DFT results

compound  symmetry  system  functional  calculated band gap [eV]
RbLi2BrCl2  Immm  -1.6% axial strain in the [010] direction  HSE06  6.14